* Sr2Sb2Se5 (Ima2): r²SCAN+rVV10 calculated minimum direct band gap with spin-orbit coupling 0.45 eV
* FeTa₂ (I4/mmm, tetragonal): r²SCAN + SOC Ta orbital magnetic moment (spin quantization axis along c) -0.045 μ_B, μ_orb of Ta (spins ∥ a) -0.038 μ_B
* CdI2-type VI2 (P-3m1): r²SCAN + SOC magnetic anisotropy constant K 0.019 MJ/m³, E_MAE 0.012 meV per magnetic atom
* PdIrYSi₂ (I4̄m2, tetragonal): r2SCAN Si-site Vzz -1.16 ×10²¹ V/m², EFG asymmetry parameter η at the Si site 0.19
* ordered Hg₀.₅Zn₀.₅Se (Pna2₁, orthorhombic): r²SCAN+rVV10 Hg-site Vzz 2.13 ×10²¹ V/m², EFG asymmetry parameter η at the Hg site 0.78, absolute value of the nuclear quadrupole coupling constant of mercury 19.9 MHz, frequency of the uppermost Hg NQR line 10.9 MHz
* CoFeSc₆ (I4/mmm, tetragonal): r²SCAN + SOC magnetic anisotropy constant K 0.041 MJ/m³, E_MAE 0.021 meV per magnetic atom, μ₀H_a 0.48 T, hardness parameter κ 1.04, upper bound on (BH)_max 10 kJ/m³
* IrMnYbGe₂ (I4̄m2, tetragonal): r2SCAN net magnetic moment μ 0.03 μB/atom
* Au₂Mn₄CN (P3̄m1, trigonal): r2SCAN Au-site Vzz -8.25 ×10²¹ V/m², EFG asymmetry parameter η at the Au site 0.79, absolute value of the nuclear quadrupole coupling constant of gold 109 MHz, frequency of the uppermost Au NQR line 60.0 MHz, EFG asymmetry parameter η at the C site 0.22
* IrRhCo₂ (I4̄m2, tetragonal): r2SCAN Rh-site Vzz -0.53 ×10²¹ V/m², Ir-site Vzz -2.34 ×10²¹ V/m², EFG asymmetry parameter η at the Ir site 0.00, absolute value of the nuclear quadrupole coupling constant of iridium 46.2 MHz, frequency of the uppermost Ir NQR line 23.1 MHz
* MgCu₆La₄S₁₀ (P1̄, triclinic): r2SCAN polaron mass for electrons 1.3 m₀, polaron effective mass mp* (holes) 1.6 m₀
* InAuMg₅ (P4/mmm, tetragonal): r2SCAN Au-site Vzz 6.12 ×10²¹ V/m², EFG asymmetry parameter η at the Au site 0.00, absolute value of the nuclear quadrupole coupling constant of gold 81.0 MHz, frequency of the uppermost Au NQR line 40.5 MHz
* Zr₂N₂Se (P6₃/mmc, hexagonal), positive charge carriers (holes): HSE06 + SOC max. power factor/τ (Seebeck magnitude ≥ 100 μV/K, T = 600 K) 15 ×10¹⁰ W/(m K² s)
* PtIrTaTi (I4̄m2, tetragonal): r2SCAN absolute value of the nuclear quadrupole coupling constant of tantalum 158 MHz, frequency of the uppermost Ta NQR line 33.8 MHz, Ir-site Vzz -6.03 ×10²¹ V/m², EFG asymmetry parameter η at the Ir site 0.00, absolute value of the nuclear quadrupole coupling constant of iridium 119 MHz, frequency of the uppermost Ir NQR line 59.5 MHz
* melt-quenched amorphous O₆₀Sn₂₀Zn₂₀, tin-site manganese, site-averaged: HSE06 (remark: this method missed its lab check; a learned potential made the glass; often inside a band) Et − EV, vertical transition 0 → -1 2.84 eV, vertical trap depth below the conduction band edge for q = 0 → -1 -0.33 eV
* β-Na₂S₂ (P6₃/mmc, hexagonal), electrons in the conduction band: r²SCAN + SOC Seebeck coefficient S at T = 900 K and doping concentration 1e+21 cm⁻³ -77 μV/K
* Au₂PtSb₆ (P3̄1m, trigonal): r²SCAN+rVV10 Pt-site Vzz -2.87 ×10²¹ V/m², EFG asymmetry parameter η at the Pt site 0.00, Au-site Vzz -1.30 ×10²¹ V/m², EFG asymmetry parameter η at the Au site 0.00, absolute value of the nuclear quadrupole coupling constant of gold 17.2 MHz, frequency of the uppermost Au NQR line 8.58 MHz
* Au5Sn (R32): r2SCAN root mean square atomic displacement (Au, ∥ c, 298 K) 0.124 Å, rms thermal displacement of Au atoms normal to the c axis at 298 K 0.135 Å, root mean square atomic displacement (Sn, ∥ c, 298 K) 0.119 Å, rms thermal displacement of Sn atoms normal to the c axis at 298 K 0.117 Å
* IrBa₂Rb₂O₆ (C2/m, monoclinic): r²SCAN + SOC orbital moment μL of Ir for spins parallel to [0.24 −0.01 1] -0.035 μ_B, orbital moment μL of Ir for spins parallel to [1 −0.36 0.02] -0.027 μ_B
* PtIrTiMg (I4̄m2, tetragonal): r2SCAN Pt-site Vzz 10.6 ×10²¹ V/m², EFG asymmetry parameter η at the Pt site 0.00
* Ga₂CuPt₄Cr (P4/mmm, tetragonal): r2SCAN Pt-site Vzz 12.9 ×10²¹ V/m², EFG asymmetry parameter η at the Pt site 0.20
* MnAsF₂ (P2₁/m, monoclinic): r²SCAN+U+rVV10 electron effective mass along [010] 0.17 m₀
* melt-quenched amorphous S₇₆Sb₂₄: r2SCAN static relative permittivity 9.750
* hexagonal Ga₂S₃ (P6₁, hexagonal), electrons in the conduction band: HSE06 + SOC maximum PF/τ at 600 K 18 ×10¹⁰ W/(m K² s), maximum PF/τ at 900 K 27 ×10¹⁰ W/(m K² s)
* amorphous Si77La23 oxynitride with 61% N: r²SCAN+U with HSE06's shift (remark: a learned potential made the glass) calculated Eg (Tauc) 4.423 eV, refractive index (633 nm) 1.979